{"compound": "copper dialuminide", "space_group": "I4/mcm, #140", "system": "Re solute, chemical potentials bounded by the elemental phases or spontaneous vacancy formation, competing compounds not considered", "method": "optB86b-vdW on r²SCAN geometries", "remark": "the same calculation in r2SCAN missed its lab check", "equilibrium activation energy Q for diffusion via Al vacancies in the Cu-rich limit, measured from its lowest-energy site [eV]": 2.54, "activation energy for Al-vacancy-mediated diffusion at equilibrium under Al-rich conditions, referenced to the most stable site [eV]": 3.50}
{"compound": "platinum dialuminide", "space_group": "Fm-3m, #225", "system": "Y solute, chemical potentials bounded by the elemental phases or spontaneous vacancy formation, competing compounds not considered", "method": "RPBE on r²SCAN geometries", "remark": "the same calculation in r2SCAN missed its lab check; may not be converged with the cell's size; this route is in doubt", "equilibrium activation energy Q for diffusion via Al vacancies in the Pt-rich limit, measured from its lowest-energy site [eV]": 1.15, "activation energy for Al-vacancy-mediated diffusion at equilibrium under Al-rich conditions, referenced to the most stable site [eV]": 2.47}
{"compound": "titanium trialuminide", "space_group": "I4/mmm, #139", "system": "V solute, chemical potentials bounded by the elemental phases or spontaneous vacancy formation, competing compounds not considered", "method": "RPBE on r²SCAN geometries", "remark": "the same calculation in r2SCAN missed its lab check; this route is in doubt", "equilibrium activation energy Q for diffusion via Al vacancies in the Ti-rich limit, measured from its lowest-energy site [eV]": 2.73, "activation energy for Al-vacancy-mediated diffusion at equilibrium under Al-rich conditions, referenced to the most stable site [eV]": 5.10}
{"compound": "AlSc", "space_group": "Pm-3m, #221", "system": "Pd solute, chemical potentials bounded by the elemental phases or spontaneous vacancy formation, competing compounds not considered", "method": "PBEsol on r²SCAN geometries", "remark": "the same calculation in r2SCAN missed its lab check; this route is in doubt", "equilibrium activation energy Q for diffusion via Al vacancies in the Sc-rich limit, measured from its lowest-energy site [eV]": 3.01, "activation energy for Al-vacancy-mediated diffusion at equilibrium under Al-rich conditions, referenced to the most stable site [eV]": 4.78}
{"compound": "purple gold", "space_group": "Fm-3m, #225", "system": "Li solute, chemical potentials bounded by the elemental phases or spontaneous vacancy formation, competing compounds not considered", "method": "r²SCAN", "remark": "this method missed its lab check", "equilibrium activation energy Q for diffusion via Al vacancies in the Au-rich limit, measured from its lowest-energy site [eV]": 2.21, "activation energy for Al-vacancy-mediated diffusion at equilibrium under Al-rich conditions, referenced to the most stable site [eV]": 2.94}
{"compound": "nickel monoaluminide", "space_group": "Pm-3m, #221", "system": "La solute, chemical potentials bounded by the elemental phases or spontaneous vacancy formation, competing compounds not considered", "method": "optB86b-vdW on r²SCAN geometries", "remark": "the same calculation in r2SCAN missed its lab check; this route is in doubt", "equilibrium activation energy Q for diffusion via Al vacancies in the Ni-rich limit, measured from its lowest-energy site [eV]": 1.89, "activation energy for Al-vacancy-mediated diffusion at equilibrium under Al-rich conditions, referenced to the most stable site [eV]": 2.95}
{"compound": "RhAl", "space_group": "Pm-3m", "system": "dissolved Pd, rich limits set by the pure elements or spontaneous vacancies, ignoring other compounds", "method": "PBEsol on r²SCAN geometries", "remark": "the same calculation in r2SCAN missed its lab check; may not be converged with the cell's size; this route is in doubt", "equilibrium activation energy Q for diffusion via Al vacancies in the Rh-rich limit, measured from its lowest-energy site [eV]": 3.20, "activation energy for Al-vacancy-mediated diffusion at equilibrium under Al-rich conditions, referenced to the most stable site [eV]": 8.02}
{"compound": "AlOs", "space_group": "Pm-3m, #221", "system": "Mn solute, chemical potentials bounded by the elemental phases or spontaneous vacancy formation, competing compounds not considered", "method": "optB86b-vdW on r²SCAN geometries", "remark": "the same calculation in r2SCAN missed its lab check", "equilibrium activation energy Q for diffusion via Al vacancies in the Os-rich limit, measured from its lowest-energy site [eV]": 6.86, "activation energy for Al-vacancy-mediated diffusion at equilibrium under Al-rich conditions, referenced to the most stable site [eV]": 8.82}